Calculated properties

At the DFT-r2SCAN level, WCr2Al [Imm2] shows a net magnetic moment μ of 0.00 Bohr magnetons per atom.

According to DFT-r2SCAN, Zr6NbIn5 [Cmmm] has a Zr-4d N(E_F) per eV per Zr atom of 0.89, a Nb-4d N(E_F) per eV per Nb atom of 0.75, an In-5s N(E_F) per eV per In atom of 0.014 and an In-5p N(E_F) per eV per In atom of 0.21.

At the DFT-r2SCAN level, ScPt [Cmcm] shows an average partial charge on scandium by Bader partitioning of 1.66 e and an average partial charge on platinum by Bader partitioning of -1.66 e.

According to DFT-r2SCAN, NbCuGe [P4/nmm] has a colour parameter L* of 76, a CIELAB a* (+ red, − green) of 2, a CIE 1976 b* coordinate of -1 and a chroma in the CIE L*a*b* colour space of 2.

At the r2SCAN+rVV10 level, Ba2InSe4 [P21/m] shows a second-order elastic constant C11 of 52.6 GPa, a second-order elastic constant C12 of 22.1 GPa, a second-order elastic constant C13 of 24.2 GPa, a second-order elastic constant C22 of 79.2 GPa, a second-order elastic constant C23 of 22.6 GPa and a second-order elastic constant C33 of 58.5 GPa.

According to r2SCAN+rVV10, InZr4Se8 [R-3m] has a resistivity × MFP, worst axis of 242 ×10⁻¹⁶ Ω m².

At the DFT-r2SCAN level, Y3Pt12Sb [P4/mmm] shows a number of electrons in occupied 5p states per Sb atom of 3.0 and a mean energy of the filled antimony 5p states measured from the Fermi level of -5.84 eV.

According to DFT-r2SCAN, Ti3Pd12Ag [P4/mmm] has an imaginary dielectric function ε_2 (interband only) at 3 eV of 24 and an imaginary dielectric function ε_2 (interband only) at 5 eV of 6.1.